First-principles data

Task: estimate the PBE result for the neutral lanthanum vacancy (VLa) (site 2 of 3) in rhombohedral LaY in R3m (24-atom cell).
Answer: DOS within ~0.4 eV of E_F 1.641 states/eV per atom

Q: What does LDA give for a sheet of 3R-MoS2 in R3m (3 layers)?
A: The theoretical energy band gap is 0.97 eV.

Task: estimate the r2SCAN result for a neutral Zr-on-Si antisite (site 2 of 2) in SnZrGe2Si2N8 in Pm (28-atom cell, from the pure elements).
Answer: defect formation energy 0.29 eV

Q: What does LDA give for tetragonal Cs2NiO2 in I4/mmm?
A: The highest spin moment of any atom is 1.145 μB.

Task: estimate the r2SCAN result for the neutral sulfur vacancy (VS) (site 5 of 6) in monoclinic WMo3S6Se2 in Cm (24-atom cell, from the pure elements) (remark: doubtful: it includes the strain energy of another functional's geometry).
Answer: defect formation energy 2.97 eV

Q: What does PBEsol give for cubic ordered Al0.75In0.25N in P-43m?
A: The calculated density is 4.512 g/cm³, the average nearest-neighbor distance is 1.939 Å, the cell parameter a is 4.525 Å, the mean Al–neighbor distance (4 nearest neighbors) is 1.914 Å and the mean In–neighbor distance (4 nearest neighbors) is 2.110 Å.

Task: estimate the PBEsol result for a neutral Zr interstitial in ZrP2 in Pnma (24-atom cell, P-rich).
Answer: defect formation energy 8.11 eV

Q: What does HSEsol give for the (010) surface of GeSiN2O in Cm (7.5 Å film)?
A: The theoretical E_g^dir is 3.129 eV.